Cu2BrI (R3m) by r²SCAN+rVV10 -> electron effective mass m* 0.19 m_e
HfNbSi2O8 (P2), uniaxially strained by -1.2% along [100] by GGA-PBE -> average volume per atom 11 Å³ per atom